{"formula": "O⁻ formation from gas-phase MoOCl4⁻ by neutral loss of MoCl4", "xc": "ωB97M-V//ωB97X-D3(BJ)", "remark": "not checked against measurements; unsure, as CCSD(T) disagrees", "dissociation energy at 0 K [eV]": 7.51}
{"formula": "bare Ru(0001)", "case": "MoO2Cl2 adsorbed on a full inhibitor layer of trimethoxy(propyl)silane (bound by Si(nPr)(OMe)3 → SiC6H15O3* + ½ H2; 1.9 per nm²), 1.57 nm² cell, gas at 10 Pa", "xc": "transition-state theory on rev-vdW-DF2//r²SCAN+rVV10", "remark": "not checked against measurements; it binds more strongly between the inhibitors; the adsorbed precursor is ionized, so this holds only at about one per cell; with estimated vibrations", "common logarithm of the fraction of sites occupied by the intact molecule at equilibrium at 400 °C, disregarding reactions": -7.3}
{"formula": "bare TiN(100)", "case": "reaction Ru(EtCp)2 → C14H17Ru* + H* (by C-H scission, on the surface's metal atoms; Ru(EtCp)2 = bis(ethylcyclopentadienyl)ruthenium) at a full inhibitor layer of 1,3-dimethylimidazol-2-ylidene (bound by IMe → C5H7N2* + ½ H2; 3.4 per nm²), 1.78 nm² cell, gas at 10 Pa", "xc": "transition-state theory on rev-vdW-DF2//r²SCAN+rVV10", "remark": "not checked against measurements; assumes that the H is carried off; its electronic state is in doubt; other bonds change too; with estimated vibrations", "log10(net TOF / s⁻¹) at 150 °C, without competing reactions": -16.1, "log10(net TOF / s⁻¹) at 250 °C, without competing reactions": -13.2, "log10(net TOF / s⁻¹) at 350 °C, without competing reactions": -11.2}
{"formula": "the gas-phase dissociative electron attachment e⁻ + CHF2CF2CHF2 → CHF2CF2CF2 + H⁻", "case": "parent molecule: 1,1,2,2,3,3-hexafluoropropane", "xc": "PBE0-D3(BJ)//ωB97X-D3(BJ)", "remark": "not checked against measurements", "thermochemical onset at 0 K [eV]": 3.56}
{"formula": "Sc2BC2", "sg": "I4/mmm", "case": "r2SCAN structure", "xc": "r²SCAN + Boltzmann transport with a constant mean free path", "remark": "this method missed its lab check; the bands' parts of the mean Hall coefficient nearly cancel, so unequal scattering could change even its sign", "apparent charge-carrier density from the modulus of the mean Hall constant at 295 K [×10²² cm⁻³]": 25.2, "Hall mobility per nanometre of carrier mean free path (T = 295 K) [cm2/V·s]": 0.159}
{"formula": "a-InGaZnO4 cooled at a rate of 270 × 10¹² K/s", "case": "Zn atom (bonded to 4 O; 3.85 Å from the defect) at an O vacancy (charge +2; the missing O was bonded to 1 In, 1 Ga and 2 Zn; nearest metals In at 2.2 Å, Ga at 2.4 Å, Zn at 2.4 Å, Zn at 2.5 Å and In at 3.6 Å)", "xc": "HSE06 on r²SCAN geometries", "remark": "such values missed their lab check; a learned potential made the glass", "C_Q(⁶⁷Zn) [MHz]": 24.4}
{"formula": "diamond cubic Si", "sg": "Fd-3m, no. 227", "case": "Si vacancy, charge -1, spin 1/2, about C2v symmetry, nucleus: Si with 4 Si at 2.36 to 2.40 Å, 2.4 Å from the atom with the most spin, mean of 2 alike", "xc": "PBEsol on HSE06 geometries", "remark": "not the lowest state that a search found; the ground state is unsure; the isotropic part lacks core polarization", "isotropic hyperfine interaction with the ²⁹Si nucleus [MHz]": -27.4, "anisotropic ²⁹Si hyperfine constant b (A∥ = a + 2b) [MHz]": -4.96}
{"formula": "gaseous Ir(C5Me5)(CO)", "case": "name: carbonyl(pentamethylcyclopentadienyl)iridium", "xc": "PBE0-D3(BJ)//ωB97X-D3(BJ)", "remark": "not checked against measurements", "anion vertical detachment energy [eV]": 1.46}